We ran HISS on indium on the silicon site near the HfO2/silicon(001) interface (3.0 Å below the upper HfO2/Si(001) interface (interface 1), in the Si) (remark: one site in one model; the same calculation in HSE06 missed its lab check) and found that its transition level above valence band of Si (+1/0) is 0.05 eV and its transition level above valence band of Si (0/-1) is 0.43 eV. When an N vacancy near the interface of Si2N2O on Si(001) (0.2 Å into the Si from interface 1, at a site bonded to 3 Si) is calculated with r²SCAN (remark: one site in one model; the defect moves or rebonds away from this site; the same calculation in HSE06 missed its lab check), the transition level above valence band of Si (+1/0) is 0.34 eV. When interstitial O near the SiO2/Si(001) interface with 1.5% in-plane biaxial tension (a-SiO2, 5.1 Å from interface 2, bonding 1 O + 1 Si (charge 0) / 2 Si (charge -2)) is calculated with TASK (remark: one site in one model; one charge is only metastable; the defect moves or rebonds away from this site; its depth differs with its charge; the same calculation in HSE06 missed its lab check), the transition level above valence band of Si (0/-1) is -0.27 eV. When an O vacancy near an interface of the HfO2/SiO2/Si(001) stack (2.8 Å into amorphous HfO2 from interface 3 (the second SiO2/HfO2 interface), site bonded to 4 Hf) is calculated with HISS (remark: one site in one model; a metastable level in HSE06; a nearby site is lower; a lower state of another sort isn't counted; the same calculation in HSE06 missed its lab check), the transition level above valence band of Si (+1/0) is 0.51 eV. We ran r²SCAN on interstitial H near the Si4O5N2/Si(001) interface (bonded to 1 N (charge +1) or 1 Si (charge -1), 1.3 Å into Si from interface 1) (remark: one site in one model; a metastable level in HSE06; its rebonding leaves an atom further out short of a bond; the same calculation in HSE06 missed its lab check) and found that its transition level above valence band of Si (0/-1) is 0.30 eV. When a Si vacancy near the interface of Hf0.5Zr0.5O2/SiO2 on Si(001) (7.2 Å into the Si from interface 1, the upper (001) face of Si against SiO2, at a site bonded to 4 Si) is calculated with HSE06 (remark: one site in one model; one charge is only metastable; a nearby site is lower; a lower state of another sort isn't counted; this method missed its lab check), the transition level above valence band of Si (+2/+1) is -0.11 eV, the transition level below conduction band of Si (+2/+1) is 1.24 eV, the transition level above valence band of amorphous SiO2 (+2/+1) is 3.87 eV, the transition level below conduction band of amorphous SiO2 (+2/+1) is 3.61 eV, the transition level above valence band of amorphous Hf0.5Zr0.5O2 (+2/+1) is 3.00 eV and the transition level below conduction band of amorphous Hf0.5Zr0.5O2 (+2/+1) is 2.30 eV. When the nitrogen vacancy with added hydrogen near the interface between Si3N4 and (001) silicon (distance from interface 1 into the amorphous Si3N4: 3.7 Å) is calculated with HSE06 (remark: one site in one model; one charge is only metastable; the passivant doesn't stay bonded at the defect; its depth differs with its charge; this method missed its lab check), the transition level above valence band of Si (+2/0) is -0.03 eV. When an O vacancy with 2 N in place of 2 O beside it near the interface of Al2O3 on Si(001) (0.2 Å into the amorphous Al2O3 from interface 1, the upper (001) face of Si against Al2O3) is calculated with r²SCAN (remark: one site in one model; a metastable level in HSE06; its rebonding leaves an atom further out short of a bond; its depth differs with its charge; the same calculation in HSE06 missed its lab check), the transition level above valence band of Si (+1/0) is 0.15 eV and the transition level above valence band of Si (0/-1) is 0.23 eV. When a near-interface Si vacancy, ZrO2/SiO2 on (001) Si (4-fold Si-coordinated site in Si, 1.7 Å away from interface 1, where the upper Si(001) face meets SiO2) is calculated with HISS (remark: one site in one model; a nearby site is lower; a lower state of another sort isn't counted; the defect moves or rebonds away from this site; includes a wider rearrangement of the stack; the same calculation in HSE06 missed its lab check), the transition level above valence band of Si (+2/+1) is 0.02 eV and the transition level above valence band of Si (+1/0) is 0.70 eV.